Calculated properties

Task: estimate the r²SCAN result for the (111) surface of Ti2In2O7 (No. 12).
Answer: surface energy 1.09 J/m²

Task: estimate the r2SCAN+rVV10 result for the (100) surface of RhCaAs2 (No. 62).
Answer: surface energy 1.17 J/m²

Task: estimate the r²SCAN result for the (110) surface of CuWTi (No. 129).
Answer: surface energy 2.47 J/m²

Q: What does r²SCAN give for the (10-11) surface of Li2Ni12Si7 (P-6) (no spin)?
A: The surface energy is 1.80 J/m².

Task: estimate the r2SCAN+rVV10 result for the (10-11) surface of Sn3Sr14As12 (No. 146) (remark: may be polar).
Answer: surface energy 0.80 J/m²

Q: What does r²SCAN give for the (11-21) surface of V5Si3N (No. 193)?
A: The surface energy is 2.46 J/m².

Q: What does r²SCAN give for the (010) surface of Sc2TeSe2 (No. 71)?
A: The surface energy is 0.35 J/m².

Q: What does r²SCAN give for the (20-21) surface of Hf2AlN MAX phase (P63/mmc)?
A: The surface energy is 1.87 J/m².

Q: What does r2SCAN+rVV10 give for the (102) surface of Ga4Sb3As (I-42m)?
A: The surface energy is 0.71 J/m².

Task: estimate the r²SCAN result for the (100) surface of NbTi3C4 (No. 221).
Answer: surface energy 1.69 J/m²

Q: What does r²SCAN give for the (332) surface of TlTh2 (No. 140)?
A: The surface energy is 1.09 J/m².

Task: estimate the r2SCAN+rVV10 result for the (20-25) surface of 3R-calcium digermanide.
Answer: surface energy 1.00 J/m²